DFT results

| formula | symmetry | theory | calculated energy band gap [eV] |
|---|---|---|---|
| InGaPAs | Pmn21 | PBE0@PBE | 1.56 |